Simulation summary

rhombohedral ordered Na0.5Li0.5AlO2 [R-3m, #166] (superlattice, 2/2 stacking) was studied in HSE06, where its calculated band gap equals 7.23 eV.

Within PBEsol, hexagonal CuNbSn [P63/mmc, #194] is found to have a DOS near EF (about ±0.2 eV) of 0.904 states/eV per atom, a GH of 47.39 GPa, an E_Hill of 129.0 GPa, a VRH Poisson's ratio of 0.361, a longitudinal acoustic velocity (polycrystalline average) of 4.874 km/s and a polycrystalline transverse sound velocity of 2.273 km/s.